DFT results

Compound, Space group, System, Functional, Vacancy-induced Δμ_tot [Bohr magnetons]
CdAlAsSe, "R3m, no. 160", neutral selenium monovacancy, LDA, 0.00
ZrTi3N4, "R-3m, no. 166", neutral nitrogen monovacancy, r2SCAN, 0.00